- strontium silver ruthenium oxide (Sr<sub>2</sub>AgRuO<sub>6</sub>) (R3): DFT-r2SCAN u<sub>rms</sub>,∥c(Ag, 298 K) 0.092 Å, √⟨u_⊥c²⟩ of Ag at 298 K 0.093 Å, u<sub>rms</sub>,∥c(Sr, 298 K) 0.115 Å, √⟨u_⊥c²⟩ of Sr at 298 K 0.114 Å, u<sub>rms</sub>,∥c(Ru, 298 K) 0.080 Å, √⟨u_⊥c²⟩ of Ru at 298 K 0.081 Å
- Cu2CdSnSe2S2 (C2): DFT-r2SCAN rms displacement of Sn along the a axis at 298 K 0.097 Å, root mean square displacement (RMSD) of Sn along the crystallographic b axis at 298 K 0.101 Å, u<sub>rms</sub>,∥c(Sn, 298 K) 0.101 Å, rms displacement of Se along the a axis at 298 K 0.107 Å, root mean square displacement (RMSD) of Se along the crystallographic b axis at 298 K 0.108 Å, u<sub>rms</sub>,∥c(Se, 298 K) 0.106 Å
- Cu<sub>2</sub>MnSnTe<sub>3</sub>S (Cm): r²SCAN+rVV10 rms displacement of S along the a axis at 298 K 0.110 Å, root mean square displacement (RMSD) of S along the crystallographic b axis at 298 K 0.116 Å, u<sub>rms</sub>,∥c(S, 298 K) 0.109 Å
- Mg2FeIrO6 (R3): r²SCAN+U u<sub>rms</sub>,∥c(O, 298 K) 0.075 Å, √⟨u_⊥c²⟩ of O at 298 K 0.070 Å
- WO(P<sub>2</sub>O<sub>7</sub>) (C2/m): r²SCAN+rVV10 rms displacement of W along the a axis at 298 K 0.076 Å, root mean square displacement (RMSD) of W along the crystallographic b axis at 298 K 0.056 Å, u<sub>rms</sub>,∥c(W, 298 K) 0.063 Å, rms displacement of P along the a axis at 298 K 0.085 Å, root mean square displacement (RMSD) of P along the crystallographic b axis at 298 K 0.069 Å, u<sub>rms</sub>,∥c(P, 298 K) 0.059 Å
- Mg2Sn2As3P (C2): r²SCAN+rVV10 rms displacement of As along the a axis at 298 K 0.107 Å, root mean square displacement (RMSD) of As along the crystallographic b axis at 298 K 0.104 Å, u<sub>rms</sub>,∥c(As, 298 K) 0.104 Å, rms displacement of P along the a axis at 298 K 0.101 Å, root mean square displacement (RMSD) of P along the crystallographic b axis at 298 K 0.102 Å, u<sub>rms</sub>,∥c(P, 298 K) 0.104 Å
- Ti(AsO4)F (C2/c): DFT-r2SCAN rms displacement of Ti along the a axis at 298 K 0.072 Å, root mean square displacement (RMSD) of Ti along the crystallographic b axis at 298 K 0.087 Å, u<sub>rms</sub>,∥c(Ti, 298 K) 0.072 Å, rms displacement of As along the a axis at 298 K 0.069 Å, root mean square displacement (RMSD) of As along the crystallographic b axis at 298 K 0.074 Å, u<sub>rms</sub>,∥c(As, 298 K) 0.070 Å
- CdGa4Sb4S (R3m): r²SCAN+rVV10 u<sub>rms</sub>,∥c(Cd, 298 K) 0.116 Å, √⟨u_⊥c²⟩ of Cd at 298 K 0.135 Å, u<sub>rms</sub>,∥c(Ga, 298 K) 0.112 Å, √⟨u_⊥c²⟩ of Ga at 298 K 0.112 Å, u<sub>rms</sub>,∥c(Sb, 298 K) 0.103 Å, √⟨u_⊥c²⟩ of Sb at 298 K 0.106 Å
- CdS (P63mc): r²SCAN+rVV10 u<sub>rms</sub>,∥c(Cd, 298 K) 0.144 Å, u<sub>rms</sub>,∥c(S, 298 K) 0.128 Å, √⟨u_⊥c²⟩ of S at 298 K 0.124 Å
- BaAu<sub>2</sub>SnSeS<sub>3</sub> (P1): r²SCAN+rVV10 rms displacement of Sn along the a axis at 298 K 0.121 Å, root mean square displacement (RMSD) of Sn along the crystallographic b axis at 298 K 0.122 Å, u<sub>rms</sub>,∥c(Sn, 298 K) 0.124 Å, rms displacement of Se along the a axis at 298 K 0.156 Å, root mean square displacement (RMSD) of Se along the crystallographic b axis at 298 K 0.121 Å, u<sub>rms</sub>,∥c(Se, 298 K) 0.120 Å
- BaGa<sub>2</sub>GeS<sub>6</sub> (P1): DFT-r2SCAN rms displacement of Ge along the a axis at 298 K 0.094 Å, root mean square displacement (RMSD) of Ge along the crystallographic b axis at 298 K 0.097 Å, u<sub>rms</sub>,∥c(Ge, 298 K) 0.103 Å, rms displacement of S along the a axis at 298 K 0.113 Å, root mean square displacement (RMSD) of S along the crystallographic b axis at 298 K 0.110 Å, u<sub>rms</sub>,∥c(S, 298 K) 0.110 Å
- Ag<sub>2</sub>CdGeTe<sub>3</sub>Se (Cm): r²SCAN+rVV10 rms displacement of Ge along the a axis at 298 K 0.119 Å, root mean square displacement (RMSD) of Ge along the crystallographic b axis at 298 K 0.119 Å, u<sub>rms</sub>,∥c(Ge, 298 K) 0.118 Å, rms displacement of Te along the a axis at 298 K 0.159 Å, root mean square displacement (RMSD) of Te along the crystallographic b axis at 298 K 0.147 Å, u<sub>rms</sub>,∥c(Te, 298 K) 0.149 Å
- VOF3 (P21/c): r²SCAN+rVV10 rms displacement of F along the a axis at 298 K 0.117 Å, root mean square displacement (RMSD) of F along the crystallographic b axis at 298 K 0.121 Å, u<sub>rms</sub>,∥c(F, 298 K) 0.120 Å
- AgMgGaTe3 (Cm): r²SCAN+rVV10 rms displacement of Ag along the a axis at 298 K 0.175 Å, root mean square displacement (RMSD) of Ag along the crystallographic b axis at 298 K 0.186 Å, u<sub>rms</sub>,∥c(Ag, 298 K) 0.173 Å, rms displacement of Mg along the a axis at 298 K 0.145 Å, root mean square displacement (RMSD) of Mg along the crystallographic b axis at 298 K 0.148 Å, u<sub>rms</sub>,∥c(Mg, 298 K) 0.140 Å
- Ba2NbWN5 (Cmc21): DFT-r2SCAN rms displacement of W along the a axis at 298 K 0.058 Å, root mean square displacement (RMSD) of W along the crystallographic b axis at 298 K 0.071 Å, u<sub>rms</sub>,∥c(W, 298 K) 0.071 Å, rms displacement of N along the a axis at 298 K 0.087 Å, root mean square displacement (RMSD) of N along the crystallographic b axis at 298 K 0.093 Å, u<sub>rms</sub>,∥c(N, 298 K) 0.091 Å
- AsP<sub>5</sub> (Cm): r²SCAN+rVV10 rms displacement of As along the a axis at 298 K 0.110 Å, root mean square displacement (RMSD) of As along the crystallographic b axis at 298 K 0.087 Å, u<sub>rms</sub>,∥c(As, 298 K) 0.103 Å, rms displacement of P along the a axis at 298 K 0.114 Å, root mean square displacement (RMSD) of P along the crystallographic b axis at 298 K 0.088 Å, u<sub>rms</sub>,∥c(P, 298 K) 0.114 Å
- titanium tantalum vanadium oxide (TiTaV<sub>2</sub>O<sub>6</sub>) (P1): r²SCAN+U rms displacement of Ti along the a axis at 298 K 0.064 Å, root mean square displacement (RMSD) of Ti along the crystallographic b axis at 298 K 0.063 Å, u<sub>rms</sub>,∥c(Ti, 298 K) 0.064 Å, rms displacement of Ta along the a axis at 298 K 0.058 Å, root mean square displacement (RMSD) of Ta along the crystallographic b axis at 298 K 0.058 Å, u<sub>rms</sub>,∥c(Ta, 298 K) 0.056 Å
- Te2O5 (P21): DFT-r2SCAN rms displacement of Te along the a axis at 298 K 0.068 Å, root mean square displacement (RMSD) of Te along the crystallographic b axis at 298 K 0.072 Å, u<sub>rms</sub>,∥c(Te, 298 K) 0.073 Å, rms displacement of O along the a axis at 298 K 0.088 Å, root mean square displacement (RMSD) of O along the crystallographic b axis at 298 K 0.097 Å, u<sub>rms</sub>,∥c(O, 298 K) 0.092 Å
- silver bismuth rhodium oxide (AgBi<sub>2</sub>RhO<sub>6</sub>) (R3): DFT-r2SCAN u<sub>rms</sub>,∥c(O, 298 K) 0.110 Å, √⟨u_⊥c²⟩ of O at 298 K 0.100 Å
- TiP2S6 (Fdd2): DFT-r2SCAN rms displacement of S along the a axis at 298 K 0.163 Å, root mean square displacement (RMSD) of S along the crystallographic b axis at 298 K 0.152 Å, u<sub>rms</sub>,∥c(S, 298 K) 0.143 Å
- Cu₂HgS₃SeSn (Cm, no. 8): DFT-r2SCAN rms displacement of Sn along the a axis at 298 K 0.100 Å, root mean square displacement (RMSD) of Sn along the crystallographic b axis at 298 K 0.102 Å, u<sub>rms</sub>,∥c(Sn, 298 K) 0.097 Å, rms displacement of Se along the a axis at 298 K 0.105 Å, root mean square displacement (RMSD) of Se along the crystallographic b axis at 298 K 0.112 Å, u<sub>rms</sub>,∥c(Se, 298 K) 0.111 Å
- CoCrV4O12 (P1): r²SCAN+U rms displacement of Co along the a axis at 298 K 0.098 Å, root mean square displacement (RMSD) of Co along the crystallographic b axis at 298 K 0.082 Å, u<sub>rms</sub>,∥c(Co, 298 K) 0.088 Å, rms displacement of Cr along the a axis at 298 K 0.081 Å, root mean square displacement (RMSD) of Cr along the crystallographic b axis at 298 K 0.073 Å, u<sub>rms</sub>,∥c(Cr, 298 K) 0.078 Å
- low-cristobalite AlPO<sub>4</sub> (C222<sub>1</sub>): DFT-r2SCAN rms displacement of Al along the a axis at 298 K 0.097 Å, root mean square displacement (RMSD) of Al along the crystallographic b axis at 298 K 0.098 Å, u<sub>rms</sub>,∥c(Al, 298 K) 0.099 Å, rms displacement of P along the a axis at 298 K 0.096 Å, root mean square displacement (RMSD) of P along the crystallographic b axis at 298 K 0.091 Å, u<sub>rms</sub>,∥c(P, 298 K) 0.097 Å
- NaPb<sub>2</sub>IO<sub>6</sub> (P2<sub>1</sub>/c): DFT-r2SCAN rms displacement of I along the a axis at 298 K 0.076 Å, root mean square displacement (RMSD) of I along the crystallographic b axis at 298 K 0.072 Å, u<sub>rms</sub>,∥c(I, 298 K) 0.073 Å, rms displacement of O along the a axis at 298 K 0.121 Å, root mean square displacement (RMSD) of O along the crystallographic b axis at 298 K 0.119 Å, u<sub>rms</sub>,∥c(O, 298 K) 0.121 Å
- WOF3 (P212121): r²SCAN+U rms displacement of F along the a axis at 298 K 0.122 Å, root mean square displacement (RMSD) of F along the crystallographic b axis at 298 K 0.120 Å, u<sub>rms</sub>,∥c(F, 298 K) 0.118 Å
- Ag<sub>2</sub>CuAsS<sub>4</sub> (I-4): DFT-r2SCAN u<sub>rms</sub>,∥c(Ag, 298 K) 0.189 Å, √⟨u_⊥c²⟩ of Ag at 298 K 0.186 Å, u<sub>rms</sub>,∥c(Cu, 298 K) 0.136 Å, √⟨u_⊥c²⟩ of Cu at 298 K 0.155 Å, u<sub>rms</sub>,∥c(As, 298 K) 0.097 Å, √⟨u_⊥c²⟩ of As at 298 K 0.097 Å
- Ag<sub>2</sub>CdSiTeSe<sub>3</sub> (Cm): r²SCAN+rVV10 rms displacement of Ag along the a axis at 298 K 0.212 Å, root mean square displacement (RMSD) of Ag along the crystallographic b axis at 298 K 0.256 Å, u<sub>rms</sub>,∥c(Ag, 298 K) 0.215 Å, rms displacement of Cd along the a axis at 298 K 0.153 Å, root mean square displacement (RMSD) of Cd along the crystallographic b axis at 298 K 0.160 Å, u<sub>rms</sub>,∥c(Cd, 298 K) 0.174 Å
- BaTaNbS6 (P3): r²SCAN+rVV10 u<sub>rms</sub>,∥c(Ba, 298 K) 0.163 Å, √⟨u_⊥c²⟩ of Ba at 298 K 0.136 Å, u<sub>rms</sub>,∥c(Ta, 298 K) 0.163 Å, √⟨u_⊥c²⟩ of Ta at 298 K 0.098 Å, u<sub>rms</sub>,∥c(Nb, 298 K) 0.136 Å, √⟨u_⊥c²⟩ of Nb at 298 K 0.100 Å
- TlMnAs<sub>3</sub>S<sub>6</sub> (P31c): DFT-r2SCAN u<sub>rms</sub>,∥c(Tl, 298 K) 0.167 Å, √⟨u_⊥c²⟩ of Tl at 298 K 0.205 Å, u<sub>rms</sub>,∥c(Mn, 298 K) 0.114 Å, √⟨u_⊥c²⟩ of Mn at 298 K 0.146 Å, u<sub>rms</sub>,∥c(As, 298 K) 0.123 Å, √⟨u_⊥c²⟩ of As at 298 K 0.148 Å
- Ag<sub>2</sub>B<sub>2</sub>SeS<sub>3</sub> (C2): DFT-r2SCAN rms displacement of Se along the a axis at 298 K 0.129 Å, root mean square displacement (RMSD) of Se along the crystallographic b axis at 298 K 0.087 Å, u<sub>rms</sub>,∥c(Se, 298 K) 0.090 Å, rms displacement of S along the a axis at 298 K 0.091 Å, root mean square displacement (RMSD) of S along the crystallographic b axis at 298 K 0.085 Å, u<sub>rms</sub>,∥c(S, 298 K) 0.087 Å
- magnesium mercury sulfide (MgHgS<sub>2</sub>) (Pna2<sub>1</sub>): DFT-r2SCAN rms displacement of Mg along the a axis at 298 K 0.121 Å, root mean square displacement (RMSD) of Mg along the crystallographic b axis at 298 K 0.122 Å, u<sub>rms</sub>,∥c(Mg, 298 K) 0.125 Å, rms displacement of Hg along the a axis at 298 K 0.163 Å, root mean square displacement (RMSD) of Hg along the crystallographic b axis at 298 K 0.163 Å, u<sub>rms</sub>,∥c(Hg, 298 K) 0.164 Å
- SrCu2GeS4 (C2): DFT-r2SCAN rms displacement of Ge along the a axis at 298 K 0.092 Å, root mean square displacement (RMSD) of Ge along the crystallographic b axis at 298 K 0.089 Å, u<sub>rms</sub>,∥c(Ge, 298 K) 0.099 Å, rms displacement of S along the a axis at 298 K 0.104 Å, root mean square displacement (RMSD) of S along the crystallographic b axis at 298 K 0.101 Å, u<sub>rms</sub>,∥c(S, 298 K) 0.107 Å